gas-phase ligand exchange Rh(hfac)(CO)2 + SiH2Cl2 → RhH(CO)2 + SiHCl2OC(CF3)(CHC(CF3)(O)), hfac: hexafluoroacetylacetonate; ωB97X-D3(BJ); Rh-H distance (new bond in the first product): 1.52 Å; Rh-H Mayer bond order (new bond in the first product): 0.92; Hirshfeld charge on the Rh in the first product: 0.08 e; Si-O distance (new bond in the second product): 1.66 Å; Si-O Mayer bond order (new bond in the second product): 1.12; Hirshfeld charge on the Si in the second product: 0.41 e
one Ca adatom on unsupported monolayer 1H-MoS₂ with both S sites of one vertical column occupied by O; r2SCAN+rVV10 (remark: this method missed its lab check; may not be converged); binding energy (at its deepest site, against the free atom, positive if bound): 2.59 eV; energy relative to the free atom (at the transition state for passing through): 3.19 eV; energy relative to bulk Ca (at its deepest site): -0.36 eV; energy relative to bulk Ca (at the transition state for passing through): 5.43 eV; energy relative to an adatom on the pristine sheet (at its deepest site): -0.83 eV; energy relative to an adatom on the pristine sheet (at the transition state for passing through): 4.96 eV
Co(Me-amd)2 adsorbed on Si-terminated CoSi2(111) precovered with 8.1 Cl per nm², 1.49 nm² cell, Me-amd: N,N'-dimethylacetamidinate; RPBE//rev-vdW-DF2 (remark: the same calculation in rev-vdW-DF2 missed its lab check on clean surfaces; the surface itself rearranges; includes a transfer of charge that depends on the cell, and is probably overstated); adsorption energy (negative if bound): -0.51 eV
C_O near the a-SiO₂/a-InGaZnO₄ interface, 5.4 Å into the amorphous InGaZnO4 from interface 1; r2SCAN (remark: one site in one model; the glass itself may hold the carrier; includes a wider rearrangement of the stack; a lower state of another sort isn't counted; an unsure charge correction; its depth differs with its charge; the same calculation in HSE06 missed its lab check); transition level above valence band of amorphous InGaZnO4 (+6/+4): 1.14 eV